Task: estimate the GGA-PBEsol result for In4Al3P6As [R3m, no. 160] (remark: without LO-TO splitting).
Answer: highest zone-center phonon 444 cm-1